compound	space group	case	method	remark	result
wurtzite AlN	P63mc	vacancy of N, charge +2, spin 1/2, about C3v symmetry, nucleus: N with 4 Al at 1.82 to 1.93 Å, 3.17 Å from the atom with the most spin, mean of 3 alike	r²SCAN on HSE06 geometries	-	¹⁴N NQCC 0.36 MHz; net spin within the atom's Voronoi cell 0.018 electrons
beta-silicon nitride	-	pair made of a C substitutional on Si and an O substitutional on N (C_Si–O_N), charge 0, spin 1/2, on the N site with 3 Si at a mean 1.73 Å, about Cs symmetry, nucleus: N with 1 C at 1.44 Å and 2 Si at 1.77 Å, 1.44 Å from the atom with the most spin	PBEsol on HSE06 geometries	the sign means little, as η is near 1	¹⁴N NQCC -2.67 MHz
hexagonal gallium nitride	-	Si substitutional on N (Si_N), charge 0, spin 1/2, about C1 symmetry, nucleus: N with 4 Ga at 1.93 to 1.97 Å, 3.26 Å from the atom with the most spin	r²SCAN on HSE06 geometries	-	¹⁴N NQCC 0.34 MHz; net spin within the atom's Voronoi cell 0.074 electrons
BN	F-43m	vacancy of N, charge 0, spin 1/2, about D2d symmetry, nucleus: N with 4 B at 1.56 to 1.60 Å, 1.6 Å from the atom with the most spin, mean of 4 alike	r²SCAN on HSE06 geometries	-	¹⁴N NQCC 0.52 MHz; net spin within the atom's Voronoi cell -0.002 electrons
Si2N2O	Cmc21	B on Si's site next to interstitial H, charge -1, spin 1/2, about C1 symmetry, nucleus: N with 3 Si at 1.72 Å, 2.63 Å from the atom with the most spin	r²SCAN on HSE06 geometries	this charge is never the stable one	¹⁴N NQCC -2.17 MHz; net spin within the atom's Voronoi cell 0.029 electrons
monoclinic hafnia	-	pair made of a N substitutional on O and a N substitutional on O (N_O–N_O), charge +2, spin 1, on the O site with 3 Hf at a mean 2.08 Å and the O site with 3 Hf at a mean 2.08 Å, about C1 symmetry, nucleus: N with 1 N at 1.27 Å and 2 Hf at 2.22 to 2.26 Å, part of the defect and with the most spin	r²SCAN on HSE06 geometries	the sign means little, as η is near 1	¹⁴N NQCC 0.94 MHz
4H-silicon carbide	-	N at an interstitial site (N_i), 4H polytype, charge 0, spin 1/2, about Cs symmetry, nucleus: N with 1 C at 1.37 Å and 2 Si at 1.69 to 1.71 Å, part of the defect, 1.37 Å from the atom with the most spin	r²SCAN on HSE06 geometries	-	¹⁴N NQCC -3.34 MHz; net spin within the atom's Voronoi cell 0.070 electrons
zinc-blende GaAs	F-43m	N on As's site next to a vacancy of Ga, charge -2, spin 1/2, about C1 symmetry, nucleus: N with 3 Ga at 1.92 Å, part of the defect, 4.27 Å from the atom with the most spin	r²SCAN on HSE06 geometries	-	¹⁴N NQCC -3.49 MHz; net spin within the atom's Voronoi cell 0.004 electrons
α-quartz SiO2	P3221	Al on Si's site next to N on O's site, charge +1, spin 1/2, about C1 symmetry, nucleus: N with 1 O at 1.34 Å, 1 Si at 1.82 Å and 1 Al at 1.92 Å, part of the defect and with the most spin	PBEsol on HSE06 geometries	the sign means little, as η is near 1	¹⁴N NQCC -4.88 MHz